Calculated properties

When Li2Co(SO4)2 (P21/c) is calculated with r²SCAN+U, the mean spins with what they induce (Co) is 3 μB.

We ran r2SCAN meta-GGA on Ag2Rh3O8 (C2/m) and found that its mean Bader basin volume (Ag) is 18.1 Å³, its mean Bader basin volume (Rh) is 10.9 Å³ and its mean Bader basin volume (O) is 11.7 Å³.

When Ba2LaNbO6 (Pn-3) is calculated with HSE06 hybrid DFT, the calculated band gap is 4.57 eV.

When PbGaTaO5 (C2/c) is calculated with r²SCAN shifted to the HSE06 gap, the onset of direct absorption at 1 per μm is 4.51 eV, the calculated onset above band gap is 0.51 eV, the onset of direct absorption at 10 per μm is 4.88 eV, the direct absorption at 589 nm is 0.00 per μm and the efficiency of an ideal solar cell 0.5 μm thick by direct absorption is 0.0 %.

When ErNiB4 (I4/mmm, #139) is calculated with r2SCAN meta-GGA, the states at the Fermi level is 0.27 per eV per atom.

We ran r2SCAN meta-GGA on Mn2Pt6B (Fm-3m, #225) and found that its net moment is 1.08 μB/atom.

We ran r2SCAN meta-GGA on PrMg12 (I4/mmm, #139) and found that its states at the Fermi level is 0.36 per eV per atom.

When C17H14N4S (P2_1, #4) is calculated with r²SCAN+rVV10, the mean Bader charge (C) is 0.15 e, the mean Bader charge (H) is 0.13 e, the mean Bader charge (N) is -1.07 e and the mean Bader charge (S) is -0.03 e.

We ran r2SCAN meta-GGA on V5Se2S6 (C2/m) and found that its net moment is 0.69 μB/atom.

We ran r²SCAN+U shifted to the HSE06 gap on Mg5MnO6 (C2/m, #12) and found that its refractive index at long wavelengths is 1.76, its electronic permittivity is 3.08, its refractive index at 589 nm is 1.78, its birefringence at long wavelengths is 0.001, its birefringence at 589 nm is 0.001 and its Abbe number is 54.

When Rb4OsO4 (C2/m, #12) is calculated with r2SCAN meta-GGA, the hole mass (at 5° from [101]) is 29 m_e, the hole mass (along b) is 33 m_e and the hole mass (at 19° from [10−1]) is 39 m_e.

When VCrFeGe (F-43m, #216) is calculated with r2SCAN meta-GGA, the absorption of a small sphere in water (400 to 700 nm) is 6.0 μm²/μm³ and the absorption of a small sphere in water (700 to 1350 nm) is 2.8 μm²/μm³.